Simulation summary

According to rev-vdW-DF2, ZrTa5Al3C3 in Cm (remark: doubtful: it includes the strain energy of another functional's geometry) has a ΔE_mix vs. R3m Zr2AlC and R3m Ta2AlC of -12.18 meV per atom. At the HSEsol level, BaAuSi in P-6m2 shows a cell volume per atom of 26 A^3/atom. According to r²SCAN+SOC, HfTa2WC4 in Pmm2 has a cell volume per atom of 11 A^3/atom. At the DFT (PBEsol) level, quaternary Heusler MnCoNiSn in F-43m shows a density of states N(E) averaged over approximately EF ± 0.2 eV of 0.878 states/eV per atom, a ⟨vF⟩ of 3.205 10⁵ m/s, a spin polarization P close to the Fermi level of -45.62 % and a max. atomic spin moment ms of 3.384 μ_B. At the HSE06 hybrid DFT level, AlZr2Au3 in P4/mmm (remark: doubtful) shows a density of states N(E) averaged over approximately EF ± 0.2 eV of 0.544 states/eV per atom. According to MS-B86bl, La3LuS4 in Cmmm (remark: doubtful: it includes the strain energy of another functional's geometry) has a heat of formation of -2.0 eV atom⁻¹. At the vdW-DF2 level, Mg2NiPd in Fm-3m (remark: without LO-TO splitting) shows a top zone-centre optical mode of 298 cm^-1. At the r²SCAN+rVV10 level, Sc2Ru4ZnGa in P4/mmm shows a density of states N(E) averaged over approximately EF ± 0.2 eV of 1.057 states/eV per atom. According to MS1, K2NaRhH6 in P-3m1 has a heat of formation of -0.4 eV atom⁻¹. According to HSE06 hybrid DFT, CsBa2O6At in R-3 (cell parameters taken from RbBa2O6At) has a computed Eg (direct) of 3.712 eV. According to DFT (PBEsol), ordered MgAl1.5Ga0.5O4 in Cm (remark: doubtful) has a harmonic average of the effective mass of holes over crystal directions of 1.260 m_e. At the r²SCAN+SOC level, Mo6AlGe in Pm-3 shows a density of states N(E) averaged over approximately EF ± 0.4 eV of 0.450 states/eV per atom and a ΔE_mix vs. Pm-3n Mo3Ge and Pm-3n Mo3Al of -13.88 meV per atom. According to rVV10, AgSe in C2/m has an average distance from the Ag site to its first coordination shell of 2.613 Å. According to DFT-LDA, Li3PSe4 in P-43m has a cell volume per atom of 28 A^3/atom. At the MACE-MPA-0 (machine-learned potential) level, ordered Si0.5Ge0.1Sn0.4 in R3m (at 1 GPa) shows a lowest optical-branch frequency at the BZ center (negative for an imaginary mode) of 36.97 cm^-1. At the DFT-LDA level, ZrHfMo in P3m1 shows a density of states N(E) averaged over approximately EF ± 0.2 eV of 1.020 states/eV per atom. At the r2SCAN meta-GGA level, BaAsF in Cmcm (-2% (001) biaxial strain) shows a longest F–X distance (X = first-shell neighbor) of 2.644 Å and a strain perpendicular to the (001) plane of 0.813 %. According to HSE06+BSE, Lu2O2S in P-3m1 has an index of refraction at 589 nm (excitons included) of 2.317. According to mTASK, AgTlSe in Pnma has a computed band gap Eg of 1.4 eV. According to PET-OMAD-S (machine-learned potential), ordered Mg0.5Cd0.5Se0.5S0.5 in Pmm2 (under biaxial strain of -2.25% in the (001) plane, other dimensions fixed) has an energy difference ΔE with respect to the unstrained lattice of 11.24 meV per atom and an average in-plane stress (σxx + σyy)/2 (tensile > 0) of -4.222 GPa. At the PBEsol+DMFT level, Heusler MnCo2Sn (ε_[110] = -1.5%, uniaxial) shows a max. long-lived d moment (PM state) of 3.540 μ_B and a largest instantaneous d-shell magnetic moment of 3.693 μ_B. At the HSE06 hybrid DFT level, ordered Na0.5Li1.5SrSe2 in Cm shows a computed band gap Eg of 3.8 eV. According to HSE06 hybrid DFT, BaSrCrTaO6 in F-43m (at 8 GPa) (remark: not the ground state) has a max. atomic spin moment ms of 2.538 μ_B. At the HSE06 hybrid DFT level, RhPt2Al2 in P-3m1 shows a lowest optical-branch frequency at the BZ center (negative for an imaginary mode) of 119.0 cm^-1.